First-principles data

At the r2SCAN meta-GGA level, amorphous Ta-Cu (38 at.% Cu, balance Ta) (remark: a learned potential made the glass; some cells are partly ordered) shows a mass density ρ_m of 14.2 g/cm³.

At the r²SCAN+rVV10 level, amorphous SiC₄.₅₂₉N₀.₃₅₃ (mass density 2.705 g cm⁻³) (remark: a learned potential made the glass; the alloy has partly unmixed) shows a scalar pressure P of 2.9 GPa.